First-principles data

[r2SCAN+rVV10] H-Si(111) surface with each top Si atom singly terminated, etch step (*Si)GeHF2 + HF(g) → *SiH + GeHF3(g) (HF breaking the last Ge-Si back bond), A_cell = 1.15 nm² (remark: its k-points omit Γ, so the gap may be too wide): E_LUMO of the reacted slab (E_vac = 0, any gas product removed) = -3.62 eV